Computed values

DFT (LDA) predicts that the Co-Rh compound CoRh₇ [Fm-3m] (remark: not the ground state) has a total magnetic moment per atom of 0.0 μB per atom.
vdW-DF2 gives the Pt-Ag compound PtAg₃ [Pm-3m] (under 8 GPa) a near-Fermi-level density of states (DOS, window half-width ≈ 0.2 eV) of 0.267 states/eV per atom and an avg. Fermi velocity v_F of 9.010 10⁵ m/s.
DFT-HSE06 gives the Ni-Pt-Sn compound NiPtSn₂ [P-3m1] an elastic tensor component C13 of 90.07 GPa, an elastic tensor component C33 of 254.1 GPa, an elastic tensor component C44 of 75.00 GPa, a Hill-averaged Poisson ratio of 0.331, a longitudinal sound velocity v_l (polycrystalline) of 4.276 km s⁻¹ and a v_t (polycrystal) of 2.151 km s⁻¹.
PET-OMAD-S (machine-learned potential) gives Pb₃S₂Br₂ [C2/m] a shear modulus (VRH average) of 6.53 GPa, a Young's modulus E in the Hill approximation of 17.30 GPa, a Hill-averaged Poisson ratio of 0.324, a longitudinal sound velocity v_l (polycrystalline) of 1.993 km s⁻¹, a v_t (polycrystal) of 1.018 km s⁻¹ and a Debye temperature from elastic constants of 107.2 K.
DFT-PBEsol gives the scandium potassium fluoride ScKF₄ [P4/mmm] a formation energy per atom of -3.5 eV per atom.
DD-PBE0 gives the magnesium nitride Mg₃N₂ [R-3c] (-1% uniaxial strain parallel to [0001]) a calculated band gap of 2.4 eV. In experiments on unstrained Mg3N2 (anti-bixbyite, Ia-3), the band gap is 2.8 eV.
PET-MAD-S 1.6 (machine-learned potential) predicts that LaAlF6 [Fm-3m] has a shear modulus (VRH average) of 28.17 GPa, a Young's modulus E in the Hill approximation of 75.85 GPa, an elastic tensor component C11 of 199.1 GPa, an elastic tensor component C12 of 23.84 GPa, an elastic tensor component C44 of 9.90 GPa and a Hill-averaged Poisson ratio of 0.346.
r2SCAN+D3(BJ) predicts that Mo2ReSSe5 [Cm] has a unit-cell edge length a of 5.673 Å, a length of lattice vector b of 9.792 Å, a lattice parameter c of 6.686 Å, a ρ of 7.489 g/cm^3, an average nearest-neighbor distance of 2.454 Å and a ∠(a, c) of the conventional cell of 106.0 °.